Calculated properties

thermal ALD of TiSi2 on Si/Ti-terminated C54-TiSi2(131) (axes a < b < c) from Ti(N(CH3)2)2Cl2, then SiCl4, then H2, doses: 10 Pa for 2 s then 100 Pa for 10 s then 100 Pa for 10 s, with 5 s purges
functional: a mean-field microkinetic model on r2SCAN+rVV10//rev-vdW-DF2 (worse than guessing on published processes)
remark: this model missed its lab check; growth from the precursor alone may be false; the model has no sink for the precursor's carbon, so any that stays limits growth; saturation is unsure, as dense layers rebuild the surface; no growth of TiSi2, with solid TiN favoured; that may be false, as this functional puts deposition too far uphill; not yet steady
net Si growth per cycle at 300 °C: 0.00 atoms/nm²
net Ti growth per cycle at 300 °C: 0.0089 atoms/nm²

thermal ALD of ZrSi2 on Si-terminated ZrSi2(021) (axes c < a < b) from Zr(CH3O)(MeCp)2(CH3), then SiH3CH3, doses: 10 Pa for 2 s then 100 Pa for 10 s, with 5 s purges
functional: a mean-field microkinetic model on optB88-vdW//rev-vdW-DF2 (worse than guessing on published processes)
remark: this model missed its lab check; the model has no sink for the precursor's carbon, so any that stays limits growth; no growth of ZrSi2, with solid C favoured; that may be false, as this functional puts deposition too far uphill
net Si growth per cycle at 400 °C: 0.00 atoms/nm²
net Zr growth per cycle at 400 °C: 0.00 atoms/nm²

thermal CoSi2 ALD on Si-terminated CoSi2(111) with the cobalt amidinate Co(iPr-amd)2 as precursor and SiH4 as the subsequent co-reactant, doses: 10 Pa for 2 s then 100 Pa for 10 s, with 5 s purges, iPr-amd: N,N'-diisopropylacetamidinate
functional: a mean-field microkinetic model on optB88-vdW//rev-vdW-DF2 (worse than guessing on published processes)
remark: this model missed its lab check; growth from the precursor alone may be false; the precursor already loosens a ligand as it lands; the model has no sink for the precursor's carbon, so any that stays limits growth; saturation is unsure, as dense layers rebuild the surface; no growth of CoSi2, with solid SiC favoured; that may be false, as this functional puts deposition too far uphill
net Si growth per cycle at 100 °C: 0.00 atoms/nm²

thermal ALD of TiSi on Si-terminated TiSi(210) (axes b < c < a) from Ti(N(CH3)2)3Cp, then SiH3CH3, doses: 10 Pa for 2 s then 100 Pa for 10 s, with 5 s purges
functional: a mean-field microkinetic model on r2SCAN+rVV10//rev-vdW-DF2 (worse than guessing on published processes)
remark: this model missed its lab check; the model has no sink for the precursor's carbon, so any that stays limits growth; no growth of TiSi, with solid SiC favoured; that may be false, as this functional puts deposition too far uphill
net Si growth per cycle at 300 °C: 0.00 atoms/nm²
net Ti growth per cycle at 300 °C: 0.00 atoms/nm²
net Si growth per cycle at 400 °C: 0.00 atoms/nm²
net Ti growth per cycle at 400 °C: 0.00 atoms/nm²